Simulation summary

the second intermediate in the aqueous cleavage of the Si-O bond of Si(OSiH3)2(OH)-OH (a cluster model of SiO2) by HF with H3O⁺ (3 further explicit waters, etchant at 1 mol/L, its parts already together, associative path; at this point: adduct) was studied in ωB97M-V/SMD//B3LYP-D4, where its WBI of the Si–O bond to the leaving group equals 0.74, its charge of the central Si in Knizia's intrinsic atomic orbital scheme equals 1.93 e, its q_IAO(leaving O) equals -0.91 e and its Wiberg bond order of the new Si–F bond equals 0.52.